crystal & space group & system & functional & mean outward shift of the defect site's first shell of neighbours [Å] & largest shift of a host atom [Å] \\
\hline
RhCoAl₂ & P4/mmm & neutral point defect V_Al, 32-atom host supercell & DFT-PBE & -0.017 & 0.074 \\
TaWSi₄ & Cmmm & neutral point defect Ta_Si (next to 5 Si, 2 Ta and 3 W), 36-atom host supercell & DFT-PBEsol & 0.053 & 0.069 \\
GaAl2PAs2 & P3m1 & neutral As-on-Ga antisite, 24-atom cell & DFT-PBEsol & 0.121 & 0.143 \\
Sr₂AsH & P4/mmm & neutral point defect V_Sr, 32-atom host supercell & DFT-PBEsol & 0.168 & 0.302 \\
Ti₂SnCN₂ & P3m1 & neutral point defect V_N (next to 6 Ti), 24-atom host supercell & DFT-PBEsol & 0.083 & 0.093 \\
half-Heusler yttrium platinum bismuthide & - & neutral point defect Pt_Bi, 24-atom host supercell & DFT (LDA) & 0.073 & 0.118 \\
Pb₂F₂ClBr & P4mm & neutral point defect V_F, 24-atom host supercell & DFT-PBEsol & -0.028 & 0.074 \\
HfSSe & P-6m2 & neutral Hf vacancy (next to 6 Se), 24-atom cell & PBE+D3(BJ) & -0.234 & 0.545 \\
HfN & P63/mmc & neutral Hf vacancy, under +1% of biaxial strain in the (0001) plane, 36-atom cell & DFT-PBEsol & 0.106 & 0.111 \\
InAlNSb & P3m1 & neutral point defect Sb_Al, 36-atom host supercell & DFT-PBE & -0.052 & 0.292 \\
Ta2W2CN & P2/m & neutral N vacancy, 24-atom cell & DFT-PBEsol & -0.019 & 0.045 \\
Mo3S4SeTe & Cm & neutral Se-on-S antisite (site 2 of 4), 27-atom cell & r2SCAN+D3(BJ) & 0.013 & 0.040 \\